Calculated properties

MACE-MPA-0 (machine-learned potential) run on ordered Sn₀.₃Ge₀.₇ (space group I4̄m2, tetragonal), neutral Ge monovacancy (VGe) (site 4 of 4), 30-atom simulation cell, Ge-rich chemical potentials finished: formation energy = 0.3 eV